Computed values

Task: estimate the SevenNet-0 (machine-learned potential) result for WHfO5 [I4mm] (at 20 GPa).
Answer: atomic volume 15 Å^3/atom

Q: What does DFT-PBE give for GaScO3 [R32]?
A: The atomic volume is 11 Å^3/atom.

Task: estimate the DFT-PBE result for ordered Ge0.25Si0.75O2 [Cmmm].
Answer: atomic volume 8 Å^3/atom

Q: What does DFT-PBE give for Co2Tm5As [Amm2]?
A: The atomic volume is 22 Å^3/atom.